Simulation summary

rhombohedral AlB4P5 (R3m) by HSE06 (remark: doubtful: it includes the strain energy of another functional's geometry) → ΔE_f -0.35 eV/atom
orthorhombic Ta3Nb2W (Cmmm) by PBEsol → ΔE_f -0.03 eV/atom
trigonal Sn4S6TeSe (P3m1) by r²SCAN+D3(BJ) → ΔE_f -0.50 eV/atom
Pd2Si3 (P63/mmc) by LDA → ΔE_f -0.39 eV/atom
tetragonal Ba3Ga2O6 (I4/mmm) by rSCAN (remark: doubtful: it includes the strain energy of another functional's geometry) → ΔE_f -2.58 eV/atom
Ba2ZnSbO6 (Fm-3m) by vdW-DF2 → ΔE_f -2.21 eV/atom
cubic CrRh3 (Pm-3m) by rSCAN → ΔE_f -0.14 eV/atom
tetragonal CdHg2ZnTe4 (I-4) by SG4 → ΔE_f -0.23 eV/atom